DFT results

At the DFT-r2SCAN level, interstitial O next to interstitial O in HfZrO4 in Pc (polar orthorhombic phase, Hf and Zr in alternate (001) planes, charge +2, on the O site with 2 Hf at 2.04 to 2.13 Å and 1 Zr at 2.17 Å and the O site with 2 Zr at 2.04 to 2.16 Å and 1 Hf at 2.13 Å) shows a Bader charge of O (one atom 2.5 Å from the defect's centre) of -1.34 e, a Bader charge of O (one atom 2.7 Å from the defect's centre, the lower in value of 2 sorts there) of -1.30 e, a Bader charge of O (one atom 2.7 Å from the defect's centre, the higher in value of 2 sorts there) of -0.73 e, a Bader charge of O (one atom 2.9 Å from the defect's centre) of -0.76 e, a Bader charge of O (one atom 3.0 Å from the defect's centre) of -1.32 e and a Bader charge of O (one atom 3.1 Å from the defect's centre, the lower in value of 2 sorts there) of -1.29 e.